Q: What does DD-PBE0 on HSE06 geometries give for the Au interstitial (Au$_{i}$) in diamond cubic Si [Fd-3m, No. 227] (charge 0, spin 1/2, about Td symmetry, nucleus: Si with 4 Si at 2.36 Å, 4.7 Å from the atom with the most spin, mean of 4 alike) (remark: this charge is never the stable one; probably depends on the cell's size; the isotropic part lacks core polarization)?
A: The isotropic ²⁹Si hyperfine coupling a is -20.8 MHz and the axial ²⁹Si hyperfine coupling b (A∥ = a + 2b) is -0.27 MHz.